rhombohedral aluminum gallium oxide (Al$_3$GaO$_6$) in #155
functional: MACE-MPA-0 (machine-learned potential)
configurational energy (R3 ordering taken as zero): 7.849 meV atom⁻¹